Simulation summary

LaNb<sub>7</sub>O<sub>19</sub> (P321); r2SCAN (remark: without LO-TO splitting); highest Γ-point phonon frequency 978 cm^-1
YWN<sub>3</sub> (P2<sub>1</sub>/m), hole-type charge carriers; r2SCAN+SOC; Seebeck coefficient at room temperature and a carrier concentration of 1e+18 cm⁻³ 642 μV K⁻¹; Seebeck coefficient at room temperature and a carrier concentration of 1e+19 cm⁻³ 444 μV K⁻¹; Seebeck coefficient at room temperature and a carrier concentration of 1e+20 cm⁻³ 255 μV K⁻¹; Seebeck coefficient at room temperature and a carrier concentration of 1e+21 cm⁻³ 96 μV K⁻¹